Simulation summary

When ordered Cd0.8Hg0.2Se in I-4 is calculated with DFT-PBEsol, the elastic constant C33 is 63.35 GPa and the elastic constant C44 is 22.16 GPa.

When a 2D sheet of TaMoS2Se2 is calculated with DFT-PBE, the work function is 5.6 eV.

When ordered W0.5Mo0.5Ge0.5Si1.5 in Amm2 (uniaxial [010] strain of -1.5%) is calculated with DFT-PBE (remark: doubtful), the density of states within about 0.2 eV of the Fermi level is 0.117 states/eV per atom.

When ordered Ba0.5Sr0.5ZrO3 in R3m is calculated with DFT (LDA), the lowest optical phonon at the zone centre (negative if imaginary) is -153.3 cm⁻¹.

In the lab, unstrained HgCr2S4 (spinel, Fd-3m) shows a saturation moment per atom of 0.764 μB. When spinel HgCr2S4 (uniaxial strain ∥ [001]: +1.5%, transverse dimensions constant) is calculated with DFT-PBEsol, the net magnetic moment is 0.9 μB per atom.

When AgSbS2 in R3m is calculated with DFT-PBEsol, the bulk modulus is 65 GPa.

When Ti4C3N in R-3m is calculated with DFT-PBE, the volume is 10 Å³ per atom.

When Rb4AgInH8 in Cmmm is calculated with WC, the volume is 22 Å³ per atom.

We ran rev-vdW-DF2 on PtSSe in P63mc (P = 1 GPa) and found that its volume is 19 Å³ per atom.

When GeTaCSn in P3m1 is calculated with rev-vdW-DF2, the calculated band gap is 0.0 eV.

When TaTi2Si3C6 in P3m1 is calculated with PET-MAD-S 1.6 (machine-learned potential), the formation energy is -0.3 eV per atom.

When NbWO5 in Amm2 is calculated with DFT-PBE, the volume is 14 Å³ per atom.

We ran SevenNet-0+D3(BJ) (machine-learned potential) on MgSiN2 in P3m1 (P = 12 GPa) and found that its volume is 10 Å³ per atom.

When low cristobalite (SiO2) ((001) in-plane biaxial strain of +1.5%) is calculated with DFT-PBEsol, the energy relative to the unstrained cell is 0.543 meV/atom and the mean in-plane stress, positive in tension is 0.745 GPa.

When ordered SnHf0.5Ti0.5O3 in Pmm2 is calculated with TPSS, the calculated smallest direct gap is 1.635 eV.

We ran MS2 on a 2D sheet of InSbTe3 (in-plane εxx = εyy = +0.8%) (remark: doubtful) and found that its electron affinity is 5.0 eV.